First-principles data

ordered InSb₀.₂₅As₀.₅P₀.₂₅ (P4̄2m) by DFT-PBE -> calculated band gap 0.00 eV
ordered PtS₀.₅Se₁.₅ (Cm), (010) slab, thickness t = 5.6 Å by DFT-PBEsol (remark: doubtful) -> D(E) averaged from about 0.2 eV below to about 0.2 eV above EF 0.393 states/eV per atom
In₂PBr (Pmn2₁), 2D form, thickness 1 layer by PET-OMat-S+D3(BJ) (machine-learned potential) -> cleavage energy Ecl 0.21 J m⁻²
ordered Zr₀.₅Ti₀.₅N (P6̄m2), Ta_Zr, 25% Ta-doped by DFT-r2SCAN -> length of lattice vector a 3.044 Å, c 5.303 Å, ⟨d⟩ from the doped site to its 6 NNs 2.194 Å, change in average atomic volume -1.662 %